Simulation summary

Q: What does harmonic transition-state theory on optB88-vdW//rev-vdW-DF2 give for the decomposition of Ru(PF$_{3}$)$_{2}$* to Ru(PF$_{3}$)* + PF$_{3}$* on Si-covered Ru/Si-terminated RuSi(110) (CsCl structure type) at 14.4 Si/nm² (supercell area of 0.97 nm²) (remark: the same calculation in rev-vdW-DF2 missed its lab check on clean surfaces' barriers; the surface itself rearranges; the layer rearranges into a higher form than its reference, and a lower one may exist; the barrier may be too high, as the path starts above the reactants' lowest state)?
A: The log10(k$_{1}$/s⁻¹), forward step, T = 200 °C is -5.3, the log10(k$_{1}$/s⁻¹), forward step, T = 300 °C is -1.8 and the log10(k$_{1}$/s⁻¹), forward step, T = 400 °C is 0.6.

Q: What does r²SCAN give for an O atom (bonded to 3 In and 1 Zn at 1.93 to 2.55 Å) in In-Zn-O in the amorphous phase (In:Zn at. ratio 2:1) (quenched sample no. 3, free of defects) (remark: such values missed their lab check; a learned potential made the glass)?
A: The ¹⁷O C_Q is 3.04 MHz and the electric field gradient asymmetry parameter is 0.66.

Q: What does RPBE//rev-vdW-DF2 give for the reaction MoH2Cp2* + O* → MoH2(cyclo[CCHCHCHCH])(Cp)* + OH* on Mo(110) precovered with 11.4 O per nm² (1.75 nm² cell) (remark: an adsorbate's ring lies on the surface, and has nearly left its metal; the layer rearranges into a lower form than its reference; the layer has a lower arrangement that the search missed; the barrier may be far too high, as the path may not begin at the reactant's lowest pose; the layer rearranges into a higher form than its reference, and a lower one may exist)?
A: The barrier height from the separately adsorbed reactants is 1.71 eV.

Task: estimate the LC-ωPBE-D3(BJ)/SMD//B3LYP-D4 result for aqueous H$_{3}$PO$_{4}$/H$_{3}$O⁺ scission of the Si-O bond of Si(OH)$_{2}$-O within the cyclic cluster Si(OH)$_{2}$O(SiH$_{2}$O)$_{3}$, a SiO$_{2}$ model (3 additional explicit water molecules, 1 M preassociated etchant, alternative associative pathway, not the lowest path found) (remark: this method missed its lab check).
Answer: Gibbs free energy barrier at 25 °C (largest rise from the reactants or any preceding minimum) 68.7 kJ mol⁻¹

Task: estimate the ωB97X-D3(BJ) result for the transition state of the gas-phase protolysis WH2Cp2 + CH3CH(CH3)OH → WH(CH3CH(CH3)O)Cp2 + H2 (on the singlet potential energy surface).
Answer: absolute value of the imaginary frequency 1338 1/cm, length of the additional W-H bond between the two reactants 2.41 Å, MBO(W–H) for the additional bond between reactants 1 and 2 0.13 and sum of Hirshfeld charges on the atoms of the first reactant 0.27 e

Task: estimate the r2SCAN+rVV10 result for the band of the rock of CH3 bonded to N (the 2nd highest in wavenumber of 3 such; 2 modes per cell) at the reacting site after the step SiMe3(NMe2) → SiMe3* + NMe2* on bare (0001) facet of β-phase Si$_{3}$N$_{4}$ (1.5 nm² surface cell) (remark: such values missed their lab check in r2SCAN+rVV10; the product may have lower forms).
Answer: ω$_{harm}$ (intensity-weighted mean) 1146 1/cm and ν̃_harm with H replaced by ²H 904 1/cm

Task: estimate the DD-PBE0 on HSE06 geometries result for the potassium interstitial complexed with a carbon substitutional on silicon in α-quartz silicon(IV) oxide (charge 0, spin 1/2, about C1 symmetry, nucleus: Si with 4 O at 1.60 to 1.64 Å, 2.67 Å from the atom with the most spin).
Answer: spin density integrated over the atom's Voronoi cell 0.003 electrons

Task: estimate the r²SCAN result for helium hopping between interstitial positions in niobium trialuminide (NbAl$_{3}$) in #139 (highest-energy transition state of (001) in-plane migration, He with 3 Al and 1 Nb neighbors).
Answer: net Bader charge of helium -0.23 e and Bader atomic volume of helium 4.7 Å3

Q: What does PBEsol ΔSCF on r2SCAN+rVV10 geometries give for a surface N atom (bonded to 5 Ta, and to Mo of the adsorbate; 0.6 Å below the adsorbate-free surface's top heavy atom) beside intact adsorbed MoCl5 on clean (100) facet of the cubic polymorph of TaN (distorted structure) (adsorbed at an areal density of 0.65/nm²) (remark: its lab check passed, but had no case like this; the thin slab distorts; the surface is metastable, as it has a lower form; may be in another magnetic state; the slab is probably too thin, so it may be 0.4 eV off)?
A: The N 1s core-level binding energy relative to E$_{F}$ (calibrated against one experimental peak) is 398.22 eV and the binding energy offset of the nitrogen 1s photoemission peak from the substrate's own peak is -0.42 eV.

Q: What does DD-PBE0 on HSE06 geometries give for a tungsten substitutional on hafnium in ferroelectric orthorhombic hafnium(IV) oxide (charge +1, spin 1/2, about C1 symmetry, nucleus: O with 1 W at 2.01 Å and 3 Hf at 2.15 to 2.36 Å, 2.01 Å from the atom with the most spin) (remark: the electron may be partly the host's own)?
A: The ¹⁷O hyperfine coupling (A$_{xx}$ + A$_{yy}$ + A$_{zz}$)/3 is 1.92 MHz, the anisotropic ¹⁷O hyperfine coupling constant b (A∥ = a + 2b) is -4.19 MHz, the ¹⁷O quadrupolar coupling constant C$_{Q}$ is -2.82 MHz and the spin density integrated over the atom's Voronoi cell is 0.025 electrons.

Task: estimate the PBEsol ΔSCF on r2SCAN+rVV10 geometries result for a Cl atom (in Cl2HSi; bonded to Si; one of 2 alike) of reacted SiH2Cl2 (split into Cl2H2OSi (with OH from the slab, with no bond to the surface) and H (on Ge)) on Ge(100)-2×1 surface saturated with H–Ge–Ge–OH dimers, all oriented the same way within a row (adsorbed at an areal density of 0.78/nm²) (remark: not checked against measurements; other products may be lower).
Answer: Cl 2p3/2 core-level shift (CLS) from the line of Cl bound to Si in gas-phase SiH$_{2}$Cl$_{2}$ -1.60 eV

Task: estimate the RPBE on rescaled r2SCAN geometries result for the sulfur interstitial in dinickel silicide (Ni$_{2}$Si) in #62 (other low-energy configuration (not the ground-state site), S next to 4 Ni and 2 Si, Si host atoms pushed off lattice sites, d = 1.04 Å to nearest ideal Si site) (remark: not checked against measurements; the small cell strains the interstitial, raising its energy).
Answer: energy relative to the most stable r2SCAN site (S with 4 Ni and 2 Si neighbors) excluding zero-point energy 0.15 eV

Q: What does PBEsol + Kubo-Greenwood give for randomly placed Mg atoms on Rh sites in Rh in Fm-3m (5.8 per 100 lattice sites, atoms at rest, averaged over directions)?
A: The electrical resistivity in the T → 0 limit is 19.2 micro-ohm cm and the specific residual resistivity of the defects ρ$_{0}$/c is 3.3 μΩ cm per % of sites.

Q: What does RPBE on r2SCAN geometries give for Zr migration by the vacancy mechanism in V2N in P-31m (on V's site, paired with a vacancy of V, rich limits set by the pure elements or spontaneous vacancies, ignoring other compounds) (remark: the same calculation in r2SCAN missed its lab check; diffusion in real samples may be far faster)?
A: The activation energy for diffusion including vacancy formation in the vanadium-rich limit is 4.74 eV and the activation energy for diffusion including vacancy formation in the nitrogen-rich limit is 3.47 eV.

Q: What does LAK on r2SCAN geometries give for an O atom (bonded to 3 Ga; 2.89 Å from the defect) at an O vacancy (charge +2; the missing O was bonded to 3 Ga; nearest metals Ga at 1.8 Å, Ga at 2.5 Å, Ga at 2.5 Å, Ga at 2.5 Å and Ga at 3.1 Å) in Ga$_{2}$O$_{3}$ in the amorphous phase (remark: such values missed their lab check; a learned potential made the glass; includes a lasting rearrangement of the glass)?
A: The ¹⁷O C_Q is 6.78 MHz.

Task: estimate the binary-encounter-Bethe (BEB) theory on G0W0 levels//ωB97X-D3(BJ) result for gaseous SO2Cl2 (name: sulfuryl chloride) (remark: not checked against measurements).
Answer: total electron-impact ionization cross section at 200 eV 9.36 Å², total electron-impact ionization cross section at 500 eV 5.63 Å² and total electron-impact ionization cross section at 1000 eV 3.44 Å²